warwickite-type BMgO₄Sc by r2SCAN => volumetric mass density 3.36 g/cm³, energy above the convex hull of competing phases -10 meV per atom, cohesive energy (E_coh) 6.53 eV/atom; vs experimental value: density 3.325 g/cm³ (warwickite, X-ray diffraction)
nickel copper oxide Ni₆Cu₁₂O [P2₁/m, No. 11], (001) surface by r2SCAN => surface formation energy 0.8 J m-2